First-principles data

With r²SCAN, we obtain for W2MoCrN4 (P-62m, no. 189) (remark: doubtful) a volume of 9.7 Å³ per atom. With MACE-MPA-0 (machine-learned potential), we obtain for CaCoNi2Ga4 (R-3m, no. 166) (remark: without LO-TO splitting) a top optical phonon of 206 cm⁻¹.